{"compound": "LuBaLiS3", "space_group": "Cmcm, orthorhombic", "method": "HSE06+D3", "calculated least direct gap [eV]": 2.82, "density [g/cm³]": 5.30}